Computed values

Task: estimate the ωB97X-D3(BJ) result for the bimolecular oxidative-addition reaction between Ru(CO)3(g) and SiHCl3(g) producing RuH(SiCl3)(CO)3(g).
Answer: Hirshfeld charge on the Ru in the product 0.18 e

Task: estimate the ωB97X-D3(BJ) result for the gas-phase oxidative addition Ru(PhEt) + H2S → RuH(PhEt)(SH) (PhEt: ethylbenzene).
Answer: Hirshfeld charge on the Ru in the product 0.25 e

Task: estimate the ωB97X-D3(BJ) result for the gas-phase oxidative addition Ru(Me-amd)2(CO) + HI → RuH(Me-amd)2I(CO) (Me-amd: N,N'-dimethylacetamidinate) (remark: the path may end in a higher isomer of the product).
Answer: Hirshfeld charge on the Ru in the product 0.45 e